gaseous RuH(iPr-amd)(CO)2⁺, doublet, cation of: dicarbonyl(N,N'-diisopropylacetamidinato)hydridoruthenium / ωB97X-D3(BJ) / Hirshfeld spin population on the N,N'-diisopropylacetamidinato ligand: 0.86 / Hirshfeld spin population on each carbonyl ligand: 0.01